We ran rev-vdW-DF2 on Al(CH3)F adsorbed on Al-terminated Ni2Al3(10-11) and found that its net Bader charge on the adsorbate is -0.48 e, its work function change on adsorption (one adsorbate per 1.21 nm²) is 0.21 eV and its highest harmonic wavenumber of the adsorbate is 3019 cm-1.

When a C atom (in C8H24N4Ta; bonded to 3 H and N; one of 8 alike) of the adsorbed product of the step O-H* + Ta(NMe2)5 → O-Ta(NMe2)4* + HNMe2 on TiO2(001) (anatase, hydroxylated, terminal OH at 4.7 nm⁻²) (surface concentration Γ = 0.78 nm⁻²) is calculated with r2SCAN+rVV10 (remark: the real surface's full reconstruction is left out; the product may have lower forms), the shortest bond length C-H is 1.09 Å, the longest bond length C-H is 1.10 Å, the bond length C-N is 1.45 Å and the height above the adsorbate-free surface's top heavy atom is 5.1 Å.

We ran optB88-vdW//rev-vdW-DF2 on H abstraction from adsorbed AlH2Cp, giving adsorbed AlHCp and adsorbed H, on Al/Ru-terminated RuAl(110) (remark: the same calculation in rev-vdW-DF2 missed its lab check; the top lies below the separated reactants or products) and found that its energy of the transition state relative to the gas-phase reactant is -3.98 eV.

When V_O in a-In-Hf-Zn-O (In:Hf:Zn = 3:1:2) (per-site values, averaged) is calculated with r2SCAN + transition-state theory (remark: a learned potential made the glass; not checked against measurements), the log10 of the lowest-barrier hop's rate per second (charge +2, the vacancy moves, at 100 °C) is 5.6.

We ran HSE06 on r2SCAN geometries on Mg-substituted BAs (F-43m, B-site dopant fraction 3.12%, dopant concentration 1.1×10²¹ cm⁻³) (periodic charge-neutral doping, pristine r2SCAN lattice constants, SOC not included) (remark: this method missed its lab check; the mass is rough, as the band is strongly mixed) and found that its optical effective mass of the holes is 0.400 m_e and its unscreened plasma energy is 1.98 eV.

When CH3CH2OH adsorbed on Ru(0001) precovered with 1,5-cyclooctadiene at 1.3 molecules per nm² (1.59 nm² cell, cod: 1,5-cyclooctadiene) is calculated with r2SCAN+rVV10//rev-vdW-DF2 (remark: the same calculation in rev-vdW-DF2 missed its lab check on clean surfaces; the clean surface's cell may differ in width; it binds differently on the clean surface), the change in adsorption energy from the clean surface (positive if weaker) is 0.20 eV.

We ran r2SCAN on HSE06 geometries on the S_{Si}–Ni_{i} complex in diamond cubic Si in No. 227 (charge +1, spin 1/2, about C1 symmetry, nucleus: Ni with 1 S at 2.22 Å and 5 Si at 2.28 to 2.57 Å, part of the defect and with the most spin) (remark: not checked against measurements) and found that its quadrupole coupling eQVzz/h of ⁶¹Ni is -7.01 MHz.

When the gas-phase reaction Ti(NCO)(OMe)3 → Ti(OMe)3 + NCO is calculated with a collision-limit estimate on r2SCAN-D4//PBE0-D3(BJ) (remark: not checked against measurements), the log10 of an upper bound on the high-pressure rate constant in s⁻¹ (200 °C) is -29.0, the log10 of an upper bound on the high-pressure rate constant in s⁻¹ (300 °C) is -20.5 and the log10 of an upper bound on the high-pressure rate constant in s⁻¹ (400 °C) is -14.5.

When the reaction C2H4(g) → C2H4* (addition to dangling bonds; one C atom bonds to each site) at two top atoms that face each other across a trough (bare Ge and bare Ge) on otherwise H-covered Si(110) (1.25 nm² cell) is calculated with transition-state theory on RPBE//r2SCAN+rVV10 (remark: r2SCAN+rVV10 missed its lab check on barriers), the log10 of the rate of crossing the barrier in s⁻¹ (from the gas at 1 Torr, per free site, 400 °C) is -0.4, the log10 of the rate of crossing the barrier in s⁻¹ (from the gas at 1 Torr, per free site, 600 °C) is 0.2, the log10 of the rate of crossing the barrier in s⁻¹ (from the gas at 1 Torr, per free site, 800 °C) is 0.6 and the log10 of the rate of crossing the barrier in s⁻¹ (from the gas at 1 Torr, per free site, 1000 °C) is 0.9.

When an O atom (bonded to 4 Ga; to 3 Ga without the defect; 3.30 Å from the defect) at interstitial H (charge +1; as a hydroxyl; nearest metals Ga at 2.3 Å, Ga at 2.6 Å, Ga at 2.7 Å, Ga at 2.7 Å and Ga at 2.9 Å) in a-Ga2O3 is calculated with r²SCAN (remark: not checked against measurements; a learned potential made the glass; without the cell's charged background, about 0.2 eV higher per unit of positive charge; with the core hole its sign may differ), the initial-state O 1s binding-energy shift (relative to its element's mean in the defect-free film) is 0.49 eV and the initial-state O 1s binding-energy shift (relative to the same atom without the defect) is 0.43 eV.

When the reaction Si-O + HCl → Si-Cl + H-O of one molecule with one Si-O bond in amorphous SiOₓ with x = 1.75 (modelled as Si40O70) (at one 1.64 Å bond picked for a low product, with the attacked Si bonded to 3 O and 1 Si, and the leaving O to 2 Si at an angle of 139° to the bond) is calculated with PBE0-D3(BJ) on r2SCAN+rVV10 geometries (remark: not checked against measurements; the glass is a bond-switching model), the energy of the molecule beside the bond before it reacts (relative to the free gas and the empty glass) is 0.68 eV.

We ran r2SCAN+rVV10 on the ligand transfer F* + B(OCH3)3 → OCH3* + BF(OCH3)2, which hands OCH3 to a top Hf atom (originally bonded to 5 F and 3 O) on fluorinated monoclinic HfO2(-111), with 18.3 F per nm² (1.31 nm² cell) (remark: this method missed its lab check on barriers; a higher saddle may lie on the way; the barrier may be largely the molecule's release from another site; the starting site has a lower form; the surface is metastable, as it has a lower form) and found that its activation barrier (from the adsorbed state) is 0.97 eV and its transition-state energy (relative to the separated reactants) is -0.01 eV.

We ran RPBE//rev-vdW-DF2 on the reaction MoH2(EtCp)2* → MoH2(EtCp)* + (EtCp)* on Mo(110) precovered with 1.7 (EtCp) per nm² (1.75 nm² cell) (remark: only an estimate, as no saddle converged) and found that its energy of the transition state relative to the gas-phase reactant is 0.35 eV and its energy of the transition state less that on the clean surface, both relative to the gas is 2.10 eV.

When a complex of one oxygen vacancy and 2 hydrogen atoms near the interface of amorphous Al2O3 on single-layer MoS2 (1.5 Å deep in a-Al2O3, measured from interface 1) is calculated with HISS (remark: one site in one model; the defect moves or rebonds away from this site; not checked against measurements), the binding energy (positive if bound) relative to 2 free H atoms (charge 0 before and after) is 5.96 eV.

When an In atom (bonded to 6 O; to 7 O without the defect; 2.33 Å from the defect) at an O vacancy (charge 0; the missing O was bonded to 1 In and 2 Ga; nearest metals Ga at 1.5 Å, Ga at 1.6 Å, In at 2.3 Å, Zn at 2.9 Å and Zn at 2.9 Å) in amorphous In-Ga-Zn oxide (In:Ga:Zn = 1:2:1) is calculated with LAK on r2SCAN geometries (remark: such values missed their lab check, which had only other elements; a learned potential made the glass), the quadrupole coupling C_Q of ¹¹⁵In is -138 MHz.

We ran r²SCAN on a Zn atom (bonded to 4 O; 3.68 Å from the defect) at an O vacancy with one H 2.9 Å away (charge -1; as H on metal; the missing O was bonded to 1 In and 3 Zn; the metals nearest to the vacant site are Zn at 1.5 Å, Zn at 1.6 Å, Zn at 1.9 Å, In at 2.7 Å and In at 2.9 Å) in amorphous In-Zn oxide (In:Zn = 1:2) (remark: such values missed their lab check; a learned potential made the glass; metals trap two of the electrons, and in HSE06 such forms are almost never as stable as charge +1; the sign means little, as η is near 1) and found that its quadrupole coupling C_Q of ⁶⁷Zn is -16.9 MHz and its field-gradient asymmetry η is 0.97.

We ran r2SCAN on HSE06 geometries on the Sc_{Si}–O_{i} complex in 4H-SiC (4H polytype, charge 0, spin 1/2, on the quasi-cubic site of Si, about Cs symmetry, nucleus: O with 1 C at 1.36 Å, 1 Si at 1.66 Å and 1 Sc at 2.03 Å, part of the defect, 1.36 Å from the atom with the most spin) (remark: in a test radical the isotropic part was over 25% off the all-electron value) and found that its isotropic ¹⁷O hyperfine coupling a is -21.8 MHz and its axial ¹⁷O hyperfine coupling b (A∥ = a + 2b) is -12.4 MHz.

When the band of the bend of CH bonded to two C and Ru (the 6th highest in wavenumber of 6 such; 3 modes per cell) at the reacting site after the step RuCp2 → Ru(C5H5)* + C5H5* on Rh(111) with no preadsorbed species (A_cell = 1.0 nm²) is calculated with r2SCAN+rVV10 (remark: such values missed their lab check in r2SCAN+rVV10; the product may have lower forms), the harmonic wavenumber (intensity-weighted mean) is 791 cm-1 and the harmonic wavenumber with D in place of H is 610 cm-1.

We ran HSE on a near-interface O vacancy with 2 Y replacing 2 adjacent Hf, for monoclinic HfO2(001) on amorphous SiO2 (0.7 Å from interface 1 in m-HfO2) (remark: one site in one model; one charge is only metastable; this method missed its lab check) and found that its transition level above valence band of monoclinic HfO2 (-1/-2) is 5.87 eV.

We ran RPBE//r2SCAN+rVV10 on the reaction H(surface) + 1/2 F2(g) → F(surface) + 1/2 H2(g) on mixed H/F-terminated Ge(100)-(2×1), made from the one-H-per-dimer-atom surface by replacing 0.8 H per nm² with F (A = 1.28 nm² per surface cell) (remark: r2SCAN+rVV10 missed its lab check on metals) and found that its mean reaction energy (from zero up to this coverage) is -2.97 eV.

When SiMe3Cl adsorbed on amorphous Si3N4 with 4.3 F and 4.3 NH per nm² (undissociated, 0.86 molecules/nm²) is calculated with r2SCAN+rVV10 (remark: one small patch, and a learned potential made the glass; the surface is metastable, as it has a lower form), the net Bader charge on the adsorbate is 0.03 e and the vacuum level shift on adsorption is -0.40 eV.

When Ge–Ge bond oxidation in Ge(GeH3)2(OH)-GeH3 (a germanium cluster model) by H2O2 in aqueous solution (one-step oxidation, [etchant] = 1 M, 3 extra explicit H2O) is calculated with PBE0-D3(BJ)/SMD//B3LYP-D4 (remark: this method missed its lab check; another saddle is lower in this method; ωB97M-V's barriers for Ge and SiGe are far above those from measured etch rates), the log10 of the Eyring rate per bond in s⁻¹ (25 °C, 1 mol/L of etchant) is -12.3.

We ran HSE06 ΔSCF on r2SCAN geometries on the Sr_{Hf}–Y_{Hf} complex in ordered Hf0.5Zr0.5O2 in No. 7 (polar orthorhombic phase, Hf and Zr in alternate (001) planes, charge -1, atom: Y with 8 O at 2.11 to 2.61 Å, part of the defect) (remark: such values missed their lab check, which had only other elements) and found that its core-level Y 3d binding-energy shift (relative to Y on Hf's site at charge -1) is 0.13 eV.

We ran B3LYP-D4/C-PCM with no outer waters on [AsO(C2H4NO2)2(OH)2]- (solvent: water) (trigonal bipyramidal, singlet, ligand bound by 2 amine N; ligand, in any protonation state: glycinate) and found that its O-H bond length of the most positive H is 1.025 Å, its zero-point energy is 453.2 kJ/mol and its coordination number of As is 5.

When a single aluminum adatom at the B-type step edge, with its triangular microfacet, on magnesium (0001) is calculated with transition-state theory on r2SCAN+rVV10 (remark: this method missed its lab check on barriers; the adatom is metastable, as it's lower once it enters or rearranges the surface), the rate per path of descending the step by a hop (25 °C) is 510000 s⁻¹, the rate per path of descending the step by a hop (100 °C) is 1e+07 s⁻¹, the rate per path of descending the step by a hop (250 °C) is 3.2e+08 s⁻¹ and the rate per path of descending the step by a hop (400 °C) is 2.2e+09 s⁻¹.

When Ni (fcc, Fm-3m) is measured, the work function is 5.15 eV. When the (243) facet of Ni in No. 225 (non-reconstructed, misoriented from the (111) plane) is calculated with LDA on rescaled PBEsol geometries (remark: not checked against measurements), the work function is 5.13 eV.

When C on Si's site near the interface of nitrided SiO2 on the polar faces of 4H-SiC (in amorphous SiO2, 2.7 Å from interface 2 (nitrided SiO2 on C-face 4H-SiC(000-1)), site bonded to 4 O) is calculated with HSE (remark: one site in one model; shallow levels aren't counted), the stable charge across the gap of 4H-SiC is 0.00 e.

We ran ωB97M-V/C-PCM//B3LYP-D4 on the aqueous-phase reaction of OH⁻ with Ge(GeH3)(OH)2-GeH3 (Ge cluster model) that breaks the Ge-Ge bond (extra explicit waters: 2, etchant: 1 M, mechanism: associative) (remark: this method missed its lab check) and found that its Gibbs energy of the reactant complex relative to the separated reactants (25 °C) is -9.6 kJ/mol, its Gibbs energy of the first transition state relative to the separated reactants (Ge-O forms, 25 °C) is 15.9 kJ/mol, its Gibbs energy of the first intermediate relative to the separated reactants (adduct, 25 °C) is 0.7 kJ/mol, its Gibbs energy of the second transition state relative to the separated reactants (Ge-Ge breaks, 25 °C) is 19.4 kJ/mol, its Gibbs energy of the second intermediate relative to the separated reactants (with the bond broken and a new group on the center, 25 °C) is 20.4 kJ/mol and its Gibbs energy of the third transition state relative to the separated reactants (H transfer, 25 °C) is 41.3 kJ/mol.

We ran transition-state theory on r2SCAN+rVV10 on the reaction Si-O + NH3 → Si-NH2 + H-O of one molecule with one Si-O bond in amorphous Y2Si2O7 (at one 1.61 Å bond picked for a low transition state, with the attacked Si bonded to 4 O, and the leaving O to 1 Si and 2 Y at angles of 88° and 141° to the bond) (remark: not checked against measurements; a learned potential made the glass; other bonds change too; may be several orders of magnitude too high; the search is unsure in glasses with a metal; the highest of 2 saddles; the attacked bond doesn't fully break; no tunnelling or back reaction) and found that its log10 of the rate per bond in s⁻¹ (in equilibrium with the gas at 1 bar, 25 °C) is -5.4.

When an atom of hydrogen bound to the silicon-terminated (111) face of NiSi2 already covered with 15.6 nickel atoms per square nanometer (lateral cell area: 1.15 nm²) is calculated with rev-vdW-DF2, the net Bader charge on the adsorbate is -0.36 e, the work function change on adsorption is 0.01 eV and the highest harmonic wavenumber of the adsorbate is 1523 cm-1.

When arsenic replacing one tantalum atom 0.6 Å below the nitrogen-terminated (10-11) face of ε-phase TaN (arsenic relaxes away from the ideal site) is calculated with rev-vdW-DF2 (remark: metastable, as the impurity lies lower away from the site), the height of As above the clean surface's top atoms is 0.27 Å, the displacement of As from the lattice site is 1.13 Å, the distance from As to the nearest N is 1.90 Å, the distance from As to the nearest Ta is 2.72 Å, the Bader charge of As is 0.23 e and the largest displacement of a host atom is 0.23 Å.

When Ge on Ga's site in GaAl3P4 in P-43m (an ordered alloy) is calculated with HSE (remark: this method missed its lab check on levels), the zero phonon line (hole capture at charge 0) is 2.13 eV, the relaxation energy (hole capture at charge 0) is 0.14 eV, the mean phonon energy (hole capture at charge 0) is 45 meV, the lower bound on the Huang Rhys factor (hole capture at charge 0) is 3.0, the classical barrier to nonradiative capture (hole capture at charge 0) is 7.25 eV and the emission peak if radiative (hole capture at charge 0) is 1.99 eV.